Computed values

crystal; space group; system; method; remark; KE(defect B)/KE(mode); fractional contribution to the mode's kinetic energy from the larger contributor of 2 nitrogen atoms 1.59 Å from the defect's boron; KE(N)/KE(mode) for N at 1.59 Å from defect B (lower ratio of 2 such atoms); fraction of the mode's kinetic energy on one N atom 1.60 Å from the defect B atom; angle of the mode eigenvector to the crystallographic c axis at the defect's boron atom [°]
wurtzite GaN; P6_3mc, no. 186; S–B complex (SN–BGa), charge +1, Cs symmetry, local vibrational mode: the 3rd highest of 8; r2SCAN; may lie within the host's longitudinal optical band; 0.26; 0.12; 0.12; 0.10; 68